Computed values

The band of the bend of NH bonded to three Mo (2 modes per cell) at the reacting site after the step NH2* → NH* + H* (earlier: NH2 is adsorbed alone) on clean Mo(110) (in-plane cell area of 1.1 nm²) was studied in PBEsol (remark: not checked against measurements; the product may have lower forms), where its infrared intensity (per cell, field normal to the surface) equals 0.4 km/mol. The band of the Si-O stretch of O bonded to Ru and Si (one mode per cell) at the reacting site before the step O-H* + O-Ru(C5H5)* → (O)2Ru* + CpH (earlier: RuCp2 binds at O-H and loses Cp as CpH) on OH-terminated amorphous SiO2 (4.1 OH nm⁻²) (in-plane cell area of 1.5 nm²) was studied in PBEsol (remark: not checked against measurements; one small patch, and a learned potential made the glass; rough, from few k-points), where its infrared intensity (per cell, summed over both in-plane directions) equals 130 km/mol. Within PBEsol, the band of the antisymmetric Mo-O stretch of O bonded to Mo (mixed with the twist of NH2 bonded to Al and Mo; one mode per cell) at the reacting site after the step N-H* + MoO2Cl2 → N-MoO2Cl* + HCl on AlN(10-10), with one NH2 on each top Al and one H on each top N (0.9 nm² cell) (remark: not checked against measurements; the product may have lower forms; rough, from few k-points) is found to have an infrared intensity (per cell, summed over both in-plane directions) of 310 km/mol. The band of the O-H stretch of hydrogen-bonded OH bonded to Sn (one mode per cell) at the reacting site after the step O-SnMe3* + H2O → O-SnMe2(OH)* + CH4 (earlier: SnMe4 binds at O-H and loses Me as CH4) on OH-terminated amorphous InGaZnO4 (6.9 OH nm⁻²) (in-plane cell area of 1.2 nm²) was studied in PBEsol (remark: not checked against measurements; one small patch, and a learned potential made the glass; another conformer than in r2SCAN+rVV10; the product may have lower forms; rough, from few k-points), where its infrared intensity (per cell, summed over both in-plane directions) equals 1900 km/mol. The band of the antisymmetric W-F stretch of F bonded to Ru and W (the lower in wavenumber of 2 such; one mode per cell) at the reacting site before the step WF5* → WF4* + F* (earlier: WF6 dissociates at its bond to F) on bare Ru(0001) (1.0 nm² cell) was studied in PBEsol (remark: not checked against measurements), where its infrared intensity (per cell, field normal to the surface) equals 0.1 km/mol. The band of the rock of CH3 bonded to Si (mixed with the antisymmetric Si-C stretch of CH3 bonded to Si; the 3rd highest in wavenumber of 3 such; one mode per cell) at the reacting site after the step N-H* + SiMe3Cl → N-SiMe2Cl* + CH4 on β-Si3N4(0001) with 6.0 NH2 and 6.0 NH per nm² (1.5 nm² cell) was studied in HSE06-D3(BJ) (remark: not checked against measurements; the product may have lower forms), where its infrared intensity (per cell, field normal to the surface) equals 1.7 km/mol. The band of the antisymmetric Mo-Cl stretch of Cl bonded to Co and Mo (one mode per cell) at the reacting site after the step MoOCl4 → MoOCl3* + Cl* on bare Co(0001) (0.8 nm² cell) was studied in rev-vdW-DF2 (remark: not checked against measurements; the product may have lower forms), where its infrared intensity (per cell, field normal to the surface) equals 0.0 km/mol. The band of the rock of CH3 bonded to C (mixed with the twist of CH2 bonded to Al and C; the higher in wavenumber of 2 such; one mode per cell) at the reacting site after the step O-H* + AlEt3 → O-AlEt2* + C2H6 on hydroxylated monoclinic HfO2(-111), with 2.3 terminal OH and 2.3 bridging OH per nm² (1.3 nm² cell) was studied in PBEsol (remark: not checked against measurements; the product may have lower forms), where its infrared intensity (per cell, field normal to the surface) equals 0.9 km/mol. Within rev-vdW-DF2, the band of the bend of IrH bonded to 9 Ir (mixed with the rock of GeH3 bonded to Ir; the higher in wavenumber of 2 such; one mode per cell) at the reacting site after the step GeH4 → GeH3* + H* on clean Ir(111) (in-plane cell area of 1.0 nm²) (remark: not checked against measurements; the product may have lower forms) is found to have an infrared intensity (per cell, field normal to the surface) of 0.4 km/mol. Within r2SCAN+rVV10, the band of the bend of SiH bonded to three Si (2 modes per cell) at the reacting site after the step SiH2Cl2(g) → SiH2Cl* + Cl* (at two neighbouring top atoms (bare Si and bare Si)) on Si(111) slab with H atoms on the remaining surface sites (in-plane cell area of 1.2 nm²) (remark: not checked against measurements; the product may have lower forms) is found to have an infrared intensity (per cell, field normal to the surface) of 0.0 km/mol. The band of the bend of CH bonded to two C and Ru (mixed with the C-C stretch of CH2 bonded to two C; the 7th highest in wavenumber of 7 such; 3 modes per cell) at the reacting site after the step Ru(chd)(CO)3 → Ru(chd)(CO)2* + CO (chd = 1,3-cyclohexadiene) on hydroxylated (0001) surface of α-Al2O3 at a bridging OH coverage of 15.3 nm⁻² (in-plane cell area of 1.4 nm²) was studied in PBEsol (remark: not checked against measurements; the product may have lower forms), where its infrared intensity (per cell, field normal to the surface) equals 15 km/mol.